We ran DFT (r2SCAN) on SrPdSn6 (space group Amm2) and found that its real part ε1 of the complex permittivity for 633 nm light is -16 and its ε2 at 633 nm is 27.
When Ca2YCu2 (space group P4/mbm) is calculated with DFT (r2SCAN), the real part ε1 of the complex permittivity for 633 nm light is -7.5 and the ε2 at 633 nm is 14.
We ran DFT (r2SCAN) on Y₂Ag₃Zn (space group Fmmm) and found that its real part ε1 of the complex permittivity for 633 nm light is -13 and its ε2 at 633 nm is 10.
We ran DFT (r2SCAN) on PdPt12Zn3 (space group P4/mmm) and found that its real part ε1 of the complex permittivity for 633 nm light is -16 and its ε2 at 633 nm is 22.
We ran DFT (r2SCAN) on La₂Ru₂Ir₃B₄ (space group Fmmm) and found that its real part ε1 of the complex permittivity for 633 nm light is 9.1 and its ε2 at 633 nm is 18.
We ran DFT (r2SCAN) on Au₂ZnGa₂ (space group P-3m1) and found that its real part ε1 of the complex permittivity for 633 nm light is -3.3 and its ε2 at 633 nm is 32.
When SrMgPdGa (space group R3m) is calculated with DFT (r2SCAN), the real part ε1 of the complex permittivity for 633 nm light is -7.3 and the ε2 at 633 nm is 10.
We ran DFT (r2SCAN) on LaCoAl₆ (space group P4/mmm) and found that its real part ε1 of the complex permittivity for 633 nm light is 2.8 and its ε2 at 633 nm is 24.